First-principles data

Within DFT-PBEsol, As$_{3}$N$_{5}$ (#44) (biaxially strained by +1.2% in the (100) plane) is found to have a CBM effective mass of 0.24 m0.
Within DFT-PBE, anatase hafnium(IV) oxide (#141) is found to have a CBM effective mass of 0.62 m0.
Ge$_{2}$Sc$_{2}$Se$_{5}$ (#164) was studied in r2SCAN+rVV10, where its CBM effective mass equals 0.28 m0.
Experimentally, Mg2Sn (antifluorite, Fm-3m) at ambient pressure has an electron mass of 0.37 m_e (density-of-states). cubic dimagnesium stannide (pressure: 6 GPa) was studied in DFT (r2SCAN), where its CBM effective mass equals 0.23 m0.
Within GLLB-SC, ordered Ge$_{0.5}$Si$_{2.5}$N$_{4}$ (#6) is found to have a CBM effective mass of 0.43 m0.
A 2D form of ordered W$_{0.5}$Mo$_{0.5}$Se$_{2}$ (-0.5% in-plane biaxial strain) was studied in GFN1-xTB (tight binding), where its CBM effective mass equals 0.61 m0.
Within PBE+D3, MgCdZn$_{2}$O$_{4}$ (#6) is found to have a CBM effective mass of 0.17 m0.
MgY$_{2}$Te$_{4}$ (#187) (biaxially strained by +2% in the (0001) plane) was studied in DFT-PBE, where its CBM effective mass equals 1.10 m0.